DFT results

When Br substituting for S in Ag2ZnSnS4 (I-42m) (1 in 16) is calculated with DD-RSH-CAM (remark: doubtful), the net spin moment of the cell is 0.500 μB and the largest spin moment on one atom is 0.107 μB.

When a neutral Zn vacancy (site 6 of 7) in CdZn7O8 (P3m1) (64-atom cell) is calculated with MS0 (remark: doubtful: the moment doesn't fit the electron count, so bands are partly filled on this k-mesh), the net spin moment of the cell is 1.728 μB and the largest spin moment on one atom is 0.366 μB.

When the $\mathrm{Pb_{Ag}}$ defect (8-fold site) in monoclinic Rb$_{2}$Ag$_{4}$S$_{3}$ (C2/m) (12.5% Pb doping) is calculated with PBEsol+D3 (remark: doubtful), the net spin moment of the cell is 0.000 μB and the largest spin moment on one atom is 0.000 μB.

When Sn substituting for Bi in Ca2BiSbO6 (R3) (1 in 4) is calculated with vdW-DF, the net spin moment of the cell is 1 μB and the largest spin moment on one atom is 0.286 μB.

When the $\mathrm{Sr_{Ti}}$ defect in tetragonal TiS$_{2}$ (I4$_{1}$/amd) (sublattice concentration 1/8) is calculated with r2SCAN+rVV10 (remark: doubtful: the moment doesn't fit the electron count, so bands are partly filled on this k-mesh), the net spin moment of the cell is 0.537 μB and the largest spin moment on one atom is 0.067 μB.

We ran HSE06 on the $\mathrm{Mn_{Ag}}$ defect in hcp Ag (sublattice concentration 1/36) (remark: doubtful) and found that its net spin moment of the cell is 4.818 μB.

We ran r2SCAN on the $\mathrm{Al_{Mn}}$ defect in monoclinic RaMn$_{2}$O$_{3}$ (C2/m) (sublattice concentration 1/12) (remark: doubtful: the moment doesn't fit the electron count, so bands are partly filled on this k-mesh) and found that its net spin moment of the cell is 4.963 μB and its largest spin moment on one atom is 4.241 μB.

We ran r2SCAN on the $\mathrm{Zr_{Ta}}$ defect (3-fold site) in hexagonal perovskite Ba$_{5}$Ta$_{4}$O$_{15}$ (sublattice concentration 1/4) and found that its net spin moment of the cell is 1 μB and its largest spin moment on one atom is 0.305 μB.